{"formula": "amorphous InGaZnO4", "case": "O atom (bonded to 1 In, 1 Ga and 1 Zn; 3.64 Å from the defect) at interstitial H (charge +1; as a hydroxyl; nearest metals Zn at 2.3 Å, Ga at 2.5 Å, Zn at 2.6 Å, Ga at 2.7 Å and Zn at 3.4 Å)", "xc": "DFT-r2SCAN", "remark": "not checked against measurements; a learned potential made the glass; without the cell's charged background, about 0.2 eV higher per unit of positive charge; with the core hole its sign may differ", "initial-state chemical shift of the O 1s binding energy from its mean in the defect-free film [eV]": 0.39, "ΔEB(O 1s, initial state) with respect to the same site in the defect-free cell [eV]": 0.18}